## Fe1 La1 (space group R-3m)
r²SCAN+rVV10 results
average Bader charge of La: 0.80 e
average Bader charge of Fe: -0.80 e

## Cs1 Cu2 Rb1 Se2 (space group P2_1/m)
r²SCAN+rVV10 results
Vzz at the Cs nucleus: 6.44 ×10²¹ V/m²
ηQ(Cs): 0.65
magnitude of CQ(Cs): 0.534 MHz
highest zero-field quadrupole resonance frequency of the Cs nuclei: 0.109 MHz
Vzz at the Rb nucleus: 3.11 ×10²¹ V/m²
ηQ(Rb): 0.07

## Ag2 F3 O2 (space group P-1)
r²SCAN results
DOS at EF: 0.071 per eV per atom

## Hf2 N6 Ta1 Ti3 (space group C2/m)
r²SCAN results
ρλ product along the least favorable axis: 8.09 ×10⁻¹⁶ Ω m²

## Bi1 In1 Na2 Te4 (space group P2/m)
r²SCAN+rVV10 results
magnitude of CQ(In): 11.7 MHz
highest zero-field quadrupole resonance frequency of the In nuclei: 1.91 MHz

## Br1 H8 N3 Zn1 (space group P2_1/c)
r²SCAN+rVV10 results
mean Zn Bader volume: 12.4 Å3
mean N Bader volume: 17.1 Å3
mean H Bader volume: 3.9 Å3
mean Br Bader volume: 40.0 Å3

## Pd9 Rh4 Ti11 (space group Cmmm)
r²SCAN results
DOS at EF: 0.63 per eV per atom

## Hf3Pd2Zn (space group P4mm)
r²SCAN results
reflectance at 450 nm: 49 %
reflectance at 550 nm: 49 %
reflectance at 633 nm: 52 %
reflectance at 650 nm: 52 %